## Y2In on In2AsP(001)
r2SCAN with HSE06 band edges results
remark: this method failed its lab check
electron barrier: -0.30 eV
hole barrier: 1.05 eV

## RuZn<sub>3</sub>/Ge (111) interface
r2SCAN with HSE06 band edges results
remark: this method failed its lab check
electron barrier: 0.67 eV
hole barrier: -0.01 eV

## rock-salt NdTe (100) contact to cubic CdSe (110)
r2SCAN+rVV10 with HSE06 band edges results
remark: this method failed a lab check: a barrier's change between two metals on one substrate; 4f levels left out
electron barrier: -0.41 eV
hole barrier: 1.80 eV

## MgB2 on 6H-SiC(0001)
r2SCAN with HSE06 band edges results
remark: this method failed its lab check
electron barrier: 1.78 eV
hole barrier: 1.13 eV

## VNi<sub>3</sub>/AlGaAs<sub>2</sub> (001) interface
r2SCAN with HSE06 band edges results
remark: this method failed its lab check
electron barrier: 1.03 eV
hole barrier: 0.71 eV

## Pnnm Zr2Se(010) on P-4m2 InGaSb2(100) [zincblende (110)]
r2SCAN+rVV10 with HSE06 band edges results
remark: this method failed a lab check: a barrier's change between two metals on one substrate
electron barrier: 0.06 eV
hole barrier: 0.05 eV

## film of Rh (111) on LiNbO<sub>3</sub> (11−20)
r2SCAN+rVV10 with HSE06 band edges results
electron barrier: 1.40 eV

## cubic LaPt<sub>2</sub> (111) contact to monoclinic MgV<sub>2</sub>O<sub>6</sub> (001)
r2SCAN+rVV10 with HSE06 band edges results
remark: this method failed a lab check: a barrier's change between two metals on one substrate
electron barrier: 0.48 eV
hole barrier: 3.50 eV

## a-Sr<sub>0.7</sub>Hf<sub>0.3</sub>O<sub>1.3</sub> on InGaSb<sub>2</sub>
r2SCAN with hybrid band edges results
remark: a learned potential made the glass; this method failed its lab check
electron barrier: 2.58 eV
hole barrier: 2.623 eV

## a-In<sub>0.8</sub>Y<sub>0.2</sub>O<sub>1.5</sub> on GaN
r2SCAN with hybrid band edges results
remark: a learned potential made the glass; this method failed a lab check: barrier for electrons
electron barrier: -1.421 eV

## Hf<sub>3</sub>Si<sub>2</sub>/c-BN (001) interface
r2SCAN with HSE06 band edges results
remark: this method failed its lab check
electron barrier: 3.29 eV
hole barrier: 2.49 eV

## Ti<sub>5</sub>Si<sub>3</sub>/CdS (0001) interface
r2SCAN with HSE06 band edges results
remark: this method failed a lab check: a barrier's change between two contacts on one III–V crystal; this method failed a lab check: a barrier's change between two nitrides or other such compounds on Si or Ge
electron barrier: -0.84 eV
hole barrier: 3.01 eV

## cubic NiMnSb (111) contact to hexagonal BN (0001)
r2SCAN+rVV10 with HSE06 band edges results
remark: this method failed a lab check: a barrier's change between two metals on one substrate
electron barrier: 1.42 eV
hole barrier: 4.09 eV

## Y<sub>3</sub>Si<sub>5</sub>/Si (111) interface, with Se segregated at the interface
r2SCAN with HSE06 band edges results
remark: this method failed its lab check
electron barrier: 0.15 eV
hole barrier: 0.96 eV

## tetragonal HfSiS (001) contact to spinel ZnAl<sub>2</sub>S<sub>4</sub> (100)
r2SCAN+rVV10 with HSE06 band edges results
remark: this method failed a lab check: a barrier's change between two metals on one substrate
electron barrier: 0.72 eV
hole barrier: 2.69 eV

## orthorhombic ZrPtGe (100) contact to cubic PbTiO<sub>3</sub> (100)
r2SCAN+rVV10 with HSE06 band edges results
remark: this method failed a lab check: a barrier's change between two metals on one substrate
electron barrier: 0.13 eV
hole barrier: 2.57 eV

## tetragonal WSi<sub>2</sub> (110) contact to trigonal CaMg<sub>2</sub>N<sub>2</sub> (0001)
r2SCAN+rVV10 with HSE06 band edges results
remark: this method failed a lab check: a barrier's change between two metals on one substrate
electron barrier: 2.36 eV
hole barrier: 0.95 eV

## C15 ZrW<sub>2</sub> (110) contact to cubic RbHgF<sub>3</sub> (110)
r2SCAN+rVV10 with HSE06 band edges results
remark: this method failed a lab check: a barrier's change between two metals on one substrate
electron barrier: -0.05 eV
hole barrier: 2.28 eV

## C substituting for Si at the TiSi(101)/Si(001) interface, 1.69×10¹⁴ per cm²
r²SCAN results
remark: another sort of site lies lower; a lone dopant may differ; an idealized interface; this method failed its lab check
electron barrier: 0.47 eV
hole barrier: 0.31 eV

## a-Lu<sub>0.7</sub>Si<sub>0.3</sub>O<sub>1.65</sub> on InGaAs<sub>2</sub>
r2SCAN with hybrid band edges results
remark: a learned potential made the glass; this method failed its lab check
electron barrier: 3.124 eV
hole barrier: 2.944 eV

## cubic YbHg (110) contact to cubic ScPtSb (110)
r2SCAN+rVV10 with HSE06 band edges results
remark: this method failed a lab check: a barrier's change between two metals on one substrate
electron barrier: 0.84 eV
hole barrier: -0.06 eV

## PdIn on 6H-SiC(000-1)
r2SCAN with HSE06 band edges results
remark: this method failed its lab check
electron barrier: 1.32 eV
hole barrier: 1.59 eV

## VN/InGaAs<sub>2</sub> (001) interface
r2SCAN with HSE06 band edges results
remark: this method failed a lab check: a barrier's change between two contacts on one III–V crystal; this method failed a lab check: a barrier's change between two nitrides or other such compounds on Si or Ge
electron barrier: -0.01 eV
hole barrier: 0.53 eV

## a-Nb<sub>0.9</sub>Dy<sub>0.1</sub>O<sub>1.75</sub>N<sub>0.44</sub> on 4H-SiC
r2SCAN with hybrid band edges results
remark: a learned potential made the glass; this method failed a lab check: barrier for electrons; 4f levels left out
electron barrier: -0.559 eV

## Ir(001) on BaO-ended BaSnO3(001) (cubic perovskite structure)
r2SCAN+rVV10 with HSE06 band edges results
remark: the interface didn't stay intact
electron barrier: -0.26 eV

## NiP<sub>3</sub>/AlGaAs<sub>2</sub> (001) interface
r2SCAN with HSE06 band edges results
remark: this method failed its lab check
electron barrier: 0.68 eV
hole barrier: 1.06 eV

## Pnma NiSi(111) on I4/mmm Ba2PbO4(001)
r2SCAN+rVV10 with HSE06 band edges results
remark: this method failed a lab check: a barrier's change between two metals on one substrate
electron barrier: -0.16 eV
hole barrier: 2.57 eV

## film of Ir (001) on corundum-type Al<sub>2</sub>O<sub>3</sub> (11−20)
r2SCAN+rVV10 with HSE06 band edges results
electron barrier: 3.77 eV

## Nb5Si3 on Si(111), with segregated Ba
r2SCAN with HSE06 band edges results
remark: this method failed its lab check
electron barrier: 0.20 eV
hole barrier: 0.92 eV

## trigonal Ti<sub>2</sub>O (0001) contact to rhombohedral RbPrSe<sub>2</sub> (0001)
r2SCAN+rVV10 with HSE06 band edges results
remark: this method failed a lab check: a barrier's change between two metals on one substrate; 4f levels left out
electron barrier: 2.44 eV
hole barrier: 0.07 eV

## tetragonal YSi<sub>2</sub> (001) contact to cubic CaTe (100)
r2SCAN+rVV10 with HSE06 band edges results
remark: this method failed a lab check: a barrier's change between two metals on one substrate
electron barrier: 1.35 eV
hole barrier: 0.67 eV

## TaV<sub>2</sub>/Ge (110) interface
r2SCAN with HSE06 band edges results
remark: this method failed its lab check
electron barrier: 0.75 eV
hole barrier: -0.10 eV